Computed values

Formula  Case  Functional  Remark  Result
Si(110), with one H on each top Si atom  one impact of a neutral 25 eV Ar atom, incident along the normal, aimed at a point 0.1 Å from the highest Si atom, on a line that passes 0.91 Å from H 1.2 Å above the top and 0.10 Å from Si at the top, slab at 0 K, depths below the host's highest atom, negative above it  r2SCAN molecular dynamics  one trajectory, not a mean  kinetic energy (KE) of the substrate atoms at a simulation time of 58.4 fs 13.29 eV; kinetic energy (KE) of the substrate atoms at a simulation time of 92 fs 7.01 eV; kinetic energy (KE) of the substrate atoms at a simulation time of 153.1 fs 5.96 eV; kinetic energy (KE) of the substrate atoms at a simulation time of 189.8 fs 8.20 eV; kinetic energy (KE) of the substrate atoms at a simulation time of 227.1 fs 7.10 eV; kinetic energy (KE) of the substrate atoms at a simulation time of 292.1 fs 6.86 eV
rearranged form of bare β-Si3N4(0001)  one impact of a neutral 50 eV Ar atom, incident at 30° from the normal, on a line that passes 0.99 Å from N 1.7 Å below the top and 1.98 Å from Si 1.9 Å below the top, slab at 0 K, depths below the host's highest atom, negative above it  r2SCAN molecular dynamics  one trajectory, not a mean  kinetic energy (KE) of the substrate atoms at a simulation time of 0.8 fs 0.00 eV; kinetic energy (KE) of the substrate atoms at a simulation time of 5 fs 0.00 eV; kinetic energy (KE) of the substrate atoms at a simulation time of 9.2 fs 0.00 eV; kinetic energy (KE) of the substrate atoms at a simulation time of 13.4 fs 0.04 eV; kinetic energy (KE) of the substrate atoms at a simulation time of 17.6 fs 0.62 eV; kinetic energy (KE) of the substrate atoms at a simulation time of 23.1 fs 6.61 eV
reconstructed a-Al2O3 surface with F  one impact of a neutral 25 eV Ar atom, normal incidence, impact parameters 1.32 Å to F (0.7 Å above the surface) and 1.45 Å to Al (0.5 Å below), slab at 0 K, depth measured from the topmost host atom, positive inward  r2SCAN molecular dynamics  one trajectory, not a mean; a learned potential made the glass  kinetic energy (KE) of the substrate atoms at a simulation time of 1.2 fs 0.00 eV; kinetic energy (KE) of the substrate atoms at a simulation time of 7.1 fs 0.00 eV; kinetic energy (KE) of the substrate atoms at a simulation time of 13 fs 0.04 eV; kinetic energy (KE) of the substrate atoms at a simulation time of 19 fs 0.93 eV; kinetic energy (KE) of the substrate atoms at a simulation time of 25.5 fs 4.48 eV; kinetic energy (KE) of the substrate atoms at a simulation time of 32.5 fs 6.14 eV
fluorinated (-111) facet of m-HfO2 carrying 18.3 F per nm²  one impact of a neutral 35 eV Ar atom, normal incidence, aimed 0.1 Å from the highest atom (F), path passing 0.08 Å from F 1.8 Å above the top and 0.69 Å from Hf at the top, slab at 0 K, depth below the host's highest atom (negative above)  r2SCAN molecular dynamics  the total energy wasn't well conserved; one trajectory, not a mean  kinetic energy (KE) of the substrate atoms at a simulation time of 1 fs 0.00 eV; kinetic energy (KE) of the substrate atoms at a simulation time of 6 fs 0.00 eV; kinetic energy (KE) of the substrate atoms at a simulation time of 11 fs 0.06 eV; kinetic energy (KE) of the substrate atoms at a simulation time of 16.6 fs 3.24 eV; kinetic energy (KE) of the substrate atoms at a simulation time of 19.4 fs 8.29 eV; kinetic energy (KE) of the substrate atoms at a simulation time of 42.1 fs 24.18 eV